Computed values

- Sc2Ti2BiSb (I4mm, #107): DFT (r2SCAN) a 4.075 angstrom, unit-cell parameter c 15.55 angstrom
- Ni2AgIn (P-3m1, #164): DFT (r2SCAN) a 5.097 angstrom, unit-cell parameter c 8.727 angstrom
- Y4PtAu3 (Pmm2, #25): DFT (r2SCAN) a 3.755 angstrom, lattice parameter b 4.616 angstrom, unit-cell parameter c 10.79 angstrom
- Y4PtGa3 (P1, #1): DFT (r2SCAN) a 3.965 angstrom, lattice parameter b 4.339 angstrom, unit-cell parameter c 11.29 angstrom
- CsKCdSn (Amm2, #38): DFT (r2SCAN) a 6.731 angstrom, lattice parameter b 11.59 angstrom, unit-cell parameter c 8.800 angstrom
- V2TiMoO8 (Cmm2, #35), S on the O site (site 3 of 4), 1 in 16: DFT (r2SCAN) a 6.703 angstrom, lattice parameter b 6.511 angstrom, unit-cell parameter c 6.008 angstrom, mean dopant-site bond length (CN = 3) 2.273 angstrom, volumetric strain based on volume per atom 5.470 %
- Ag2ClBr (Fmm2): hybrid DFT (HSE06) a 11.75 angstrom, lattice parameter b 12.43 angstrom, unit-cell parameter c 7.194 angstrom, density 4.186 g cm⁻³, average nearest-neighbor distance 2.629 angstrom, minimum nearest-neighbour distance 2.585 angstrom
- YAl6 (P4/nbm, #125): DFT (r2SCAN) a 5.862 angstrom, unit-cell parameter c 7.856 angstrom
- Ba3Mg2Cu2Sb4 (P-3m1, #164), La on the Ba site (12-fold site), 1 in 12: DFT (r2SCAN) a 4.671 angstrom, unit-cell parameter c 17.61 angstrom, mean dopant-site bond length (CN = 12) 3.480 angstrom, volumetric strain based on volume per atom -1.259 %
- Cu2InMnSe4 (I-42m, #121), Ti on the Mn site, 1 in 4: DFT (r2SCAN) a 5.739 angstrom, unit-cell parameter c 11.39 angstrom, mean dopant-site bond length (CN = 4) 2.440 angstrom, volumetric strain based on volume per atom 0.288 %
- ScGe2TaO8 (I-4m2, #119), S on the O site (site 1 of 2), 1 in 32: hybrid DFT (HSE06) a 6.631 angstrom, unit-cell parameter c 6.239 angstrom, average distance from the impurity site to its closest neighbour 2.064 angstrom, volumetric strain based on volume per atom 2.593 %
- K2PdO2 (Cmc21, #36), Ba on the K site (18-fold site), 1 in 12: DFT (r2SCAN) a 3.205 angstrom, lattice parameter b 10.70 angstrom, unit-cell parameter c 9.738 angstrom, mean dopant-site bond length (CN = 2) 2.581 angstrom, volumetric strain based on volume per atom 1.140 %